Simulation summary

r²SCANh predicts that Sr2NCl [Fd-3m] has a calculated direct band gap of 2.295 eV.
evGW0@r²SCAN predicts that C18H14O2Se2 [P-1] (+1.5% biaxial strain in the (010) plane, other dimensions held) has a calculated direct band gap of 2.544 eV.